| crystal | system | method | remark | CBM depth below vacuum [eV] |
|---|---|---|---|---|
| WMoS2Se2 | isolated sheet, +1.5% biaxial strain in its plane | LDA | - | 4.37 |
| In3Al2GaSe6 | isolated sheet, +2.25% uniaxial strain along a shortest lattice vector, other dimensions held | HSE06@PBE | doubtful | 4.38 |
| WMoO6 | isolated sheet, +2.4% uniaxial strain along a shortest lattice vector, other dimensions held | PBEsol | doubtful | 7.01 |
| SnCdSe2 | isolated sheet, on the lattice of SnHgSe2 | PBEsol | doubtful | 3.94 |
| BiGaTe3 | isolated sheet, on the lattice of BiSbTe3 | rSCAN | doubtful | 4.36 |
| VSSe | isolated sheet, +1% biaxial strain in its plane | PBE+U | doubtful | 6.27 |
| SnSSe | isolated sheet | r2SCAN | doubtful | 5.36 |
| Ga2SeS | sheet | r2SCAN | doubtful | 3.74 |
| molybdenum diselenide (MoSe2) | isolated sheet, +1.2% uniaxial strain in its plane, at right angles to a shortest lattice vector | PBE | - | 3.93 |
| cadmium selenide (CdSe) | isolated sheet | PBE | - | 4.63 |
| MnBi2Te4 | isolated sheet, +6% biaxial strain in its plane | PBEsol | - | 4.78 |
| Sb2SeTe2 | isolated sheet | r2SCAN | - | 4.17 |
| PbTiBr6 | isolated sheet, +3.2% uniaxial strain along a shortest lattice vector, other dimensions held | HSE06 | - | 4.83 |
| Zr2Se3S3 | isolated sheet | r2SCANh | doubtful | 5.13 |
| HfSSe | sheet | HSE06@PBE | - | 4.67 |
| manganese trichloride (MnCl3) | isolated sheet | PBE | - | 5.89 |
| ZnAl2S4 | sheet | PBE | - | 3.44 |
| InTaS2Se2 | isolated sheet | r2SCAN | doubtful | 5.31 |
| tungsten telluride (WTe2) | isolated sheet, +0.5% biaxial strain in its plane | optB86b-vdW | - | 3.80 |
| HfZrSe4 | sheet, +2% biaxial strain in its plane | HSE06@PBE | - | 4.63 |
| Bi3SbS3Te3 | isolated sheet, -1% biaxial strain in its plane | PBE | doubtful | 4.73 |
| bismuth(III) selenide (Bi2Se3) | isolated sheet | r2SCAN | - | 5.03 |
| titanium diselenide (TiSe2) | isolated sheet, on the lattice of SnSe2 | HSE06 | - | 5.10 |
| WSSe | sheet | r2SCAN | doubtful | 3.50 |
| WMoTe4 | sheet | PBEsol | - | 3.80 |
| Ge2SSe3 | isolated sheet, on the lattice of Sn2SSe3 | HSEsol | - | 5.99 |
| cadmium(II) chloride (CdCl2) | isolated sheet, -0.8% biaxial strain in its plane | LDA | - | 3.97 |
| lead(II) selenide (PbSe) | isolated sheet | PW91 | - | 3.18 |
| Sn3S4Se2 | isolated sheet, +1% biaxial strain in its plane | PBE | doubtful | 4.91 |
| GST124 (GeSb2Te4) | isolated sheet | SCAN | - | 4.27 |
| CdSn3O4 | isolated sheet, on the lattice of MgSn3O4 | HSE06@PBE | doubtful | 3.87 |
| PbIn2Te4 | isolated sheet | r2SCAN | - | 5.34 |